First-principles data

Task: estimate the DFT-HSE06 result for a dangling bond on a Si atom back-bonded to two Si atoms and one O atom near the HfO2/SiO2/Si(001) interface (model 2) (0.5 Å into the Si from interface 4, the lower (001) face of Si against SiO2, total charge 0, reaction: Si• + H2 → Si-H + H) (remark: one path at one site in one model; this method missed its lab check).
Answer: reaction energy from separated reactants to separated products 0.89 eV

Q: What does DFT-r2SCAN give for a Si dangling bond (three O back bonds) near the interface of SiO2 with the polar faces of 4H-SiC (4.6 Å into the amorphous SiO2 from interface 1, the Si face, (0001), of 4H-SiC against SiO2, total charge 0, reaction: Si• + HF → Si-F + H) (remark: one path at one site in one model; an end point may not be fully relaxed; not checked against measurements)?
A: The reaction energy from separated reactants to separated products is -1.04 eV.

Q: What does DFT-HSE06 give for a Ge dangling-bond centre with two Ge and one Si neighbours near the interface of SiO2 and relaxed Si0.25Ge0.75(001) (0.5 Å into the Si0.25Ge0.75 from interface 2, total charge 0, reaction: Ge• + H2 → Ge-H + H) (remark: one path at one site in one model; this method missed its lab check)?
A: The reaction energy from separated reactants to separated products is 1.26 eV.

Task: estimate the DFT-HSE06 result for a silicon dangling bond backed by two Si and one O near the interface of SiO2 on Si0.75Ge0.25(001) biaxially strained to Si (0.7 Å into the Si0.75Ge0.25 from interface 2, total charge 0, reaction: Si• + HF → Si-F + H) (remark: one path at one site in one model; not checked against measurements).
Answer: reaction energy from separated reactants to separated products 0.32 eV

Task: estimate the DFT-HSE06 result for a Ga dangling bond (backed by three As) near the interface of HfO2 on GaAs(110) (1.0 Å into the GaAs from interface 2, the lower (110) face of GaAs against HfO2, total charge 0, reaction: Ga• + H2 → Ga-H + H) (remark: one path at one site in one model; not checked against measurements).
Answer: reaction energy from separated reactants to separated products 1.49 eV

Task: estimate the DFT-r2SCAN result for a near-interface dangling-bond defect on a Si atom bonded to three O atoms, in SiO2 on (001) silicon (model 2) (2.6 Å into the amorphous SiO2 from interface 1, total charge 0, reaction: Si• + HF → Si-F + H) (remark: one path at one site in one model; not checked against measurements).
Answer: reaction energy from separated reactants to separated products -1.11 eV

Task: estimate the HISS result for an unsaturated Si bond (backing atoms Ge, Ge, O) in the vicinity of the boundary between HfO2/SiO2 and Si0.75Ge0.25(001) constrained to the Si in-plane lattice parameter (0.4 Å into the Si0.75Ge0.25 from interface 4, the lower (001) face of Si0.75Ge0.25 against SiO2, total charge 0, reaction: Si• + HCl → Si-Cl + H) (remark: one path at one site in one model; not checked against measurements).
Answer: reaction energy from separated reactants to separated products 0.08 eV

Task: estimate the LC-ωPBE result for a threefold-coordinated N with a dangling bond (bonded to three Ga) near Si3N4/GaN interfaces on polar GaN faces (0.8 Å into the GaN from interface 2, the N face, (000-1), of GaN against Si3N4, total charge 0, reaction: N• + H2 → N-H + H) (remark: one path at one site in one model; not checked against measurements).
Answer: reaction energy from separated reactants to separated products -0.42 eV